Calculated properties

InAuAs2 in C2/m
functional: r2SCAN meta-GGA
volume per atom: 22.3 Å³/atom